Calculated properties

- D024 ZrPd3 in P63/mmc: HSE06 D(E) averaged from about 0.4 eV below to about 0.4 eV above EF 0.150 states/eV per atom
- In13C2 in R-3m, rhombohedral: BEEF-vdW D(E) averaged from about 0.4 eV below to about 0.4 eV above EF 0.389 states/eV per atom
- CaCdOS in P63mc, hexagonal: PBEsol+D3(BJ) electron band mass 0.26 m_e
- BaCaAl4Se4Te4 in C222, orthorhombic, +0.75% uniaxial strain along [010]: r2SCAN maximum first-shell Al–neighbour separation r_max 2.656 angstrom, strain averaged over the two transverse directions -0.154 %
- Ta3Nb2Pt in Cmmm, orthorhombic: PBEsol+DMFT maximum dynamically screened moment of a d shell in the paramagnetic state 0.095 μB, highest instantaneous on-site magnetic moment of the d electrons 1.709 μB, quasiparticle mass renormalisation 1.041
- FeCoPt5 in R3m, rhombohedral, +1.5% uniaxial strain along [0001], other dimensions held: EAM (force field) E_strain 3.231 meV/atom, axial stress under uniaxial loading (tensile positive) 4.927 GPa
- Ti3PtB4 in Pmmm, orthorhombic: PET-OMat-S (machine-learned potential) E_form -0.98 eV per atom
- θ-TaN in P-6m2, -3.6% biaxial strain in the (10-10) plane: vdW-DF3-opt2 D(E) averaged from about 0.2 eV below to about 0.2 eV above EF 0.048 states/eV per atom, E_strain 75.86 meV/atom, average in-plane stress (σxx + σyy)/2 (tensile > 0) -33.11 GPa
- Na3GaI4 in I4/mmm, -1.5% uniaxial strain along [110]: PBEsol V/N 32.8 Å³/atom
- Pb3Sn3S2Se4 in P-3m1, trigonal: PET-OMat-S (machine-learned potential) shear modulus (VRH average) 23.71 GPa, Hill Young's modulus EH 60.98 GPa, c11 77.26 GPa, c12 25.71 GPa, c13 39.04 GPa, c33 65.98 GPa
- SnPt2SeS2 in C2/m, monoclinic: PBEsol D(E) averaged from about 0.4 eV below to about 0.4 eV above EF 0.331 states/eV per atom
- C10H12N2O8S2 in P-1, triclinic, +2% biaxial strain in the (001) plane: HSE06+D3 calculated minimum direct band gap 5.174 eV